DFT results

DFT (PBEsol) run on HfWN2 (P-6), biaxially strained by +0.8% in the (10-10) plane finished: average DOS within approximately ±0.4 eV of the Fermi level = 0.169 states/eV per atom, strain-induced change in total energy = 2.646 meV atom⁻¹, mean in-plane stress (negative in compression) = 4.722 GPa
SevenNet-0 (machine-learned potential) run on Y2RePt3Si4 (P-4m2) finished: heat of formation = -0.96 eV per atom
r2SCAN-L run on Ti3ZrBi2P2 (P-3m1), P3m1 ordering, 4% unlike pairs (remark: doubtful: it includes the strain energy of another functional's geometry) finished: heat of formation = -0.83 eV per atom
PET-OMat-S (machine-learned potential) run on gallium bismuthide (I4/m), under an applied pressure of 1 GPa finished: average volume per atom = 26.5 Å³/atom
PET-MAD-S 1.6 (machine-learned potential) run on Ir4In3Sn3 (P2/m) (remark: without LO-TO splitting) finished: highest-frequency Γ mode without LO–TO splitting = 197 cm⁻¹
DFT-LDA run on C10H24As2O4 (C2/m) (remark: doubtful) finished: directional harmonic mean hole mass ⟨1/m_h*⟩⁻¹ = 1.722 m₀
HSE06 hybrid DFT run on Rb3CoH6 (Fm-3m) finished: calculated lowest direct bandgap = 4.467 eV
HSE06+BSE run on CrVO4-type indium vanadate, under an applied pressure of 15 GPa finished: electron–hole binding energy of the lowest direct excitonic state = 1.051 eV, lowest dipole-allowed exciton energy = 3.082 eV, refractive index at 589 nm including excitonic effects = 2.311
r2SCAN-L run on PtPd2Cu9 (P4/mmm) (remark: doubtful: it includes the strain energy of another functional's geometry) finished: heat of formation = -0.11 eV per atom
AM05 run on UPt2Si2 (P4/nmm) finished: average DOS within approximately ±0.2 eV of the Fermi level = 1.888 states/eV per atom, spin polarization around the Fermi energy = 77.88 %, largest single-site spin moment (m_max) = 1.874 μB [measured: ordered moment 1.67 μB (for U)]
LDA (VWN) run on VTi2 (Fd-3m) finished: average DOS within approximately ±0.2 eV of the Fermi level = 2.754 states/eV per atom, largest single-site spin moment (m_max) = 0.001 μB
DFT (PBEsol) run on PbBeSTe (I-4m2) finished: heat of formation = -0.10 eV per atom